First-principles data

[PBEsol on r2SCAN geometries] nickel monoaluminide [Pm-3m, cubic], substitutional tin impurity at the nickel site, rich limits set by the pure elements or spontaneous vacancies, ignoring other compounds (remark: not checked against measurements): solution energy (Ni-rich, Sn from bulk Sn) = 3.49 eV, solution energy (Al-rich, Sn from bulk Sn) = 2.37 eV